When an O atom (bonded to 2 In and 1 Ga; 3.58 Å from the defect) at an O vacancy (charge +2; the missing O was bonded to 1 In, 1 Ga and 1 Zn; nearest metals Zn at 1.7 Å, Ga at 1.9 Å, In at 2.3 Å, Ga at 3.5 Å and Ga at 3.8 Å) in amorphous In-Ga-Zn oxide (In:Ga:Zn = 2:3:1) is calculated with HSE06 on r²SCAN geometries (remark: such values missed their lab check; a learned potential made the glass), the ¹⁷O QCC (C_Q) is 6.70 MHz.
We ran PBEsol ΔSCF on r²SCAN+rVV10 geometries on a surface N atom (bonded to H and 3 Si; donating an H bond to O; 1.3 Å below the adsorbate-free surface's top heavy atom) beside reacted acetic acid (split into C2H3O2 (on Si) and H (on N)) on amorphous Si3N4 surface bearing 4.3 F nm⁻² and 4.3 NH nm⁻² (areal coverage of 0.86 per square nanometer) (remark: its lab check passed, but had no case like this; one small patch, and a learned potential made the glass; the surface is metastable, as it has a lower form; other products may be lower) and found that its N 1s binding energy (referenced to the vacuum level of the adsorbate-free surface, calibrated to one measured line) is 404.42 eV and its nitrogen 1s core-electron binding energy shift (ΔCEBE) from the same level in the substrate is 1.49 eV.